Calculated properties

- a-GaZnO (Ga:Zn = 1:2), O atom (bonded to 4 Zn; 2.82 Å from the defect) at an O vacancy holding two H (charge 0; as two H on metals; the missing O was bonded to 1 Ga and 3 Zn; nearest metals Ga at 1.7 Å, Zn at 2.2 Å, Zn at 2.4 Å, Zn at 2.5 Å and Zn at 3.3 Å): HSE06 on r²SCAN geometries (remark: such values missed their lab check; a learned potential made the glass; includes a lasting rearrangement of the glass) ¹⁷O quadrupole coupling C_Q (eQV_zz/h) -2.09 MHz